When PtAl2 [Fm-3m, no. 225] (fluorite-type structure, in uniaxial strain normal to (100), lateral lattice held) is calculated with r2SCAN meta-GGA, the separation of the neighboring aluminum atoms pulled apart most under tensile loading to 15% strain is 3.392 angstrom, the separation of the neighboring aluminum atoms pulled apart most under tensile loading to 18% strain is 3.480 angstrom, the separation of the neighboring aluminum atoms pulled apart most under tensile loading to 21% strain is 3.569 angstrom and the separation of the neighboring aluminum atoms pulled apart most under tensile loading to 24% strain is 3.657 angstrom.